Crystal; Symmetry; System; Method; Remark; Result
GaSb; F4̄3m; Sb primary knock-on atom (PKA), primary knock-on atom with 4 bonds to gallium, 0 K simulation cell of 144 atoms, launched roughly 3° off [100] and 52° from head-on toward a bonded neighbor, launch line passing 2.0 Å from the gallium atom 4.7 Å ahead; r2SCAN molecular dynamics; "not checked against measurements; the atoms were still rearranging at a trajectory's end"; energy stored in the relaxed damage (after a recoil of 13.1 eV) 1.41 eV
WSe₂; -; Se primary knock-on atom (PKA), 2H, PKA with 3 W neighbours, 150 atoms, T = 0 K, r2SCAN+rVV10 lattice, ≈3° from one bond vector, heading into that neighbour, 3° from the closest bond vector, θc = 46°, passing 0.1 Å from the W atom 2.5 Å ahead, one run with E_PKA = 35.7 eV; HSE06 on r2SCAN geometries; not checked against measurements; energy stored in the relaxed damage 9.62 eV
SiC; P6₃mc; C primary knock-on atom (PKA), 4H structure, one of the nonequivalent lattice sites, 4-fold coordinated by Si, 192-atom simulation cell, T = 0 K, initial velocity along [0.01 0.04 -0.05 1] at 69° to a nearest-neighbor direction, aimed 0.1 Å wide of the Si atom 3.1 Å ahead; r2SCAN molecular dynamics; not checked against measurements; "energy stored in the relaxed damage (after a recoil of 67.5 eV) 5.96 eV; energy stored in the relaxed damage (after a recoil of 74 eV) 5.96 eV; energy stored in the relaxed damage (after a recoil of 81 eV) 17.83 eV; energy stored in the relaxed damage (after a recoil of 88.7 eV) 19.29 eV"
ZnGaInO₄; -; O primary knock-on atom (PKA), layered Ga/Zn-ordered structure (b < a < c), PKA bonded to 1 Ga and 3 In, 182-atom supercell at 0 K, recoil along [-0.05 1 0.05], 39° from aiming at a bonded neighbour, passing 0.5 Å from the O atom 3.3 Å ahead; r2SCAN molecular dynamics; "not checked against measurements; may depend on the k-points and the cell's size"; "energy stored in the relaxed damage (after a recoil of 15.7 eV) 6.08 eV; energy stored in the relaxed damage (after a recoil of 17.2 eV) 6.08 eV"
AlF3; -; recoiling F atom, α-AlF3 structure, bonded to 2 Al, 176-atom cell at 0 K, kicked along [0.7 0.3 -1 0.95], 28° from pointing at a bonded neighbour, on a line that passes 0.8 Å from the F atom 5.0 Å ahead, one trajectory after a recoil of 42.8 eV; RPBE on r2SCAN geometries; not checked against measurements; energy stored in the relaxed damage 5.68 eV